compound; case; functional; remark; result
SiO2(101) (α-cristobalite) with 4.9 F nm⁻²; ligand transfer F* + CH3COOH → CH3COO* + HF, which hands CH3COO to a top Si atom (originally bonded to 3 O and 1 F), 1.63 nm² cell; transition-state theory on r2SCAN+rVV10; this method missed its lab check on barriers; "log10(rate/s⁻¹) per free site, from the gas at 1 Torr and 150 °C -5.0; log10(rate/s⁻¹) per free site, from the gas at 1 Torr and 250 °C -4.0; log10(rate/s⁻¹) per free site, from the gas at 1 Torr and 350 °C -3.3; log10 of the rate constant (s⁻¹) from the adsorbed state at 150 °C 0.8; log10 of the rate constant (s⁻¹) from the adsorbed state at 250 °C 2.9; log10 of the rate constant (s⁻¹) from the adsorbed state at 350 °C 4.2"
β-Si3N4(0001) with F and NH coverages of 6.0 and 6.0 nm⁻², respectively; ligand transfer F* + AlCl(CH3)2 → Cl* + AlF(CH3)2, which hands Cl to a top Si atom (originally bonded to 3 N and 1 F), 1.50 nm² cell; transition-state theory on ωB97M-V//r2SCAN+rVV10; "r2SCAN+rVV10 missed its lab check on barriers; a higher saddle may lie on the way"; "log10(rate/s⁻¹) per free site, from the gas at 1 Torr and 150 °C -9.0; log10(rate/s⁻¹) per free site, from the gas at 1 Torr and 250 °C -7.4; log10(rate/s⁻¹) per free site, from the gas at 1 Torr and 350 °C -6.2; log10 of the rate constant (s⁻¹) from the adsorbed state at 150 °C -6.7; log10 of the rate constant (s⁻¹) from the adsorbed state at 250 °C -3.1; log10 of the rate constant (s⁻¹) from the adsorbed state at 350 °C -0.7"
Si(111), with one H on each top Si atom; etch step (*Si)3SiCl + HF(g) → (*Si)2SiClF + *SiH (HF breaking the Si-Si back bond), 1.15 nm² cell; transition-state theory on r2SCAN+rVV10; "this method missed its lab check on barriers; other bonds change too"; "log10(r/s⁻¹) for barrier crossing per vacant site from the gas at 1 Torr and 25 °C -25.0; log10(r/s⁻¹) for barrier crossing per vacant site from the gas at 1 Torr and 250 °C -12.9; log10(r/s⁻¹) for barrier crossing per vacant site from the gas at 1 Torr and 600 °C -6.4; log10 of the rate constant in s⁻¹ for reaction from the adsorbed state at 25 °C -19.3; log10 of the rate constant in s⁻¹ for reaction from the adsorbed state at 250 °C -5.9"
Ge(111) surface with each topmost Ge atom bonded to one H atom; etch step (*Ge)3GeCl + HCl(g) → (*Ge)2GeCl2 + *GeH (HCl breaking the Ge-Ge back bond), 1.25 nm² cell; transition-state theory on rev-vdW-DF2//r2SCAN+rVV10; r2SCAN+rVV10 missed its lab check on barriers; "log10(r/s⁻¹) for barrier crossing per vacant site from the gas at 1 Torr and 25 °C -24.9; log10(r/s⁻¹) for barrier crossing per vacant site from the gas at 1 Torr and 250 °C -12.9; log10(r/s⁻¹) for barrier crossing per vacant site from the gas at 1 Torr and 600 °C -6.4; log10 of the rate constant in s⁻¹ for reaction from the adsorbed state at 25 °C -19.1; log10 of the rate constant in s⁻¹ for reaction from the adsorbed state at 250 °C -5.8"
Si0.5Ge0.5(100)-(2×1):F (one F per dimer atom); etch step F2(g) → F (on a further Ge and a further Si) + F (on the site's neighbour Si), with the surface's Ge-Si parted (the first reaction of F2 near the Ge-Si back bond of (*Ge)(*Si)(*SiF)GeF), at a site with one Ge that starts bonded to F at 1.75, Si at 2.40, Si at 2.47 and Ge at 2.44 Å, 1.22 nm² cell; transition-state theory on r2SCAN+rVV10; "this method missed its lab check on barriers; another bond may react more easily; one random arrangement of the alloy; the saddle may be that of another motion"; "log10(r/s⁻¹) for barrier crossing per vacant site from the gas at 1 Torr and 250 °C 4.9; log10(r/s⁻¹) for barrier crossing per vacant site from the gas at 1 Torr and 600 °C 4.6"
(110) surface of diamond covered with hydrogen except at the reaction site; reaction H(g) + CH3* → CH2* + H2(g) (abstraction by a radical) at a surface C atom, a neighbouring C bears H, 1.07 nm² cell; transition-state theory on ωB97M-V//r2SCAN+rVV10 with a CCSD(T) cluster correction; r2SCAN+rVV10 missed its lab check on barriers; "log10(rate/s⁻¹) per free site from the gas at 1 Torr, 700 °C 3.3; log10(rate/s⁻¹) per free site from the gas at 1 Torr, 900 °C 3.6; log10(rate/s⁻¹) per free site from the gas at 1 Torr, 1100 °C 3.8"